[r2SCAN+rVV10] BSe [P63mc, #186]: computed least direct gap = 2.98 eV
[r²SCAN] NaF [P63/mmc], (20-21) surface: surface energy = 0.6 J/m²
[r²SCAN] Tl2Cu9Se6 [P21/m, #11]: density = 7.16 g/cm³, energy above competing phases = 13 meV/atom, cohesive energy = 3.43 eV/atom, states at Fermi level = 0.35 per eV per atom
[r²SCAN] β-CaB4O7: density = 3.35 g/cm³, energy above competing phases = 6 meV/atom, cohesive energy = 6.69 eV/atom
[HSE06] CdCo2O4 [Fd-3m, #227]: computed band gap = 3.7 eV
[r2SCAN+rVV10] Sr2CuO2I [Pmmn]: net magnetic moment = 0.0 μB per atom
[HSE06] Tl5Se2Br [I4/mcm, #140]: computed least direct gap = 0.52 eV
[r²SCAN] Pr4Zn2P2O5 [P63mc, #186]: volume = 17 Å³ per atom
[HSE06] Li3GaO3 [C2221, #20]: computed band gap = 5.4 eV
[r2SCAN+rVV10] Cu4HfTe4 [P-43m, #215]: density = 7.15 g/cm³, energy above competing phases = 73 meV/atom, cohesive energy = 4.00 eV/atom
[r2SCAN+rVV10, harmonic] AcSBr [R-3m, #166]: lowest optical phonon at Γ (negative if imaginary) by r2SCAN = 56 cm⁻¹, highest phonon at Γ without the LO shift by r2SCAN = 243 cm⁻¹, lowest phonon among the waves that double the cell (negative if imaginary) by r2SCAN = 34 cm⁻¹, most imaginary phonon (negative, or 0 if there is none) by r2SCAN = 0 cm⁻¹, top of the phonon spectrum by r2SCAN = 283 cm⁻¹, mean phonon frequency by r2SCAN = 134 cm⁻¹
[HSE06] BiGaS3 [Ama2, #40]: computed band gap = 2.4 eV
[r²SCAN] NaAlC [P4/nmm, #129]: density = 2.60 g/cm³, energy above competing phases = 186 meV/atom, cohesive energy = 4.04 eV/atom
[r2SCAN+rVV10] Ba2TeI3 [P-1, #2]: net magnetic moment = 0.0 μB per atom
[r2SCAN+D4] half-Heusler HfIrSb [F-43m]: formation energy = -1.0 eV per atom
[r²SCAN] BaAlGe [P-6m2, #187]: density = 4.61 g/cm³, energy above competing phases = -22 meV/atom, cohesive energy = 3.74 eV/atom, states at Fermi level = 0.46 per eV per atom
[VASP (RPBE)] Rh3Ag overlayer on Rh(111) (+2% strain, 150 °C): d-band centre = -1.54 eV, lowest exchange energy with the second layer = 0.76 eV, CO adsorption energy = -1.73 eV, C-O stretch of atop CO = 2018 cm⁻¹
[VASP (PBEsol)] Al-doped 4H-SiC (N_Al = 10^19.5 cm⁻³, T_growth = 1800 °C, anion share = 0.8): log10 of the holes per cm³ = 18.75, log10 of the compensating charge per cm³ = 14.53, supersaturation = -0.656 eV
[r²SCAN] Tl2Sn3O7 [P-1, #2]: computed band gap = 2.3 eV
[r²SCAN] Tb3NS3 [Pnma, #62] (remark: 4f moments left out): net magnetic moment = 0.0 μB per atom
[r2SCAN+rVV10] (110) LaPt surface [Pm-3m, #221]: work function = 2.7 eV
[r²SCAN] ErYRh2 [Fm-3m, #225]: density = 9.82 g/cm³, energy above competing phases = 1 meV/atom, states at Fermi level = 0.39 per eV per atom
[PBEsol] Na6CdS4 [P63mc, #186]: volume = 23 Å³ per atom
[r²SCAN] Zr3N4 [P21/m, #11]: net magnetic moment = 0.0 μB per atom